Computed values

Crystal  Theory  C–Si distance in the transition state, breaking bond [angstrom]  Rigid-slab imaginary frequency at the first-order saddle point, given as a positive number [cm^-1]  Bader charge on the adsorbate in the transition state (net) [e]  ZPE difference between transition state and initial state [eV]
SiF<sub>2</sub>CH<sub>3</sub>* dissociation into CH<sub>3</sub>* and SiF<sub>2</sub>* on the Co/Si-terminated CoSi<sub>2</sub>(110) surface  rev-vdW-DF2  2.17  173  -0.22  -0.03